Formula, System, Functional, Remark, Quadrupole coupling eQVzz/h of ⁷⁵As [MHz], Field-gradient asymmetry η, Net spin on the atom (in its Voronoi cell) [electrons], Net s spin on the atom (in its PAW sphere) [electrons], Net p spin on the atom (in its PAW sphere) [electrons], Net d spin on the atom (in its PAW sphere) [electrons]
GaAs, "vacancy–tellurium defect pair (V(Ga)–Te(As)), charge -1, spin 1/2, about Cs symmetry, nucleus: As with 3 Ga at 2.42 to 2.45 Å, 3.68 Å from the atom with the most spin, mean of 2 alike", hybrid DFT (HSE06), sensitive to the k-mesh, -56.0, 0.20, 0.047, 0.004, 0.024, 0.001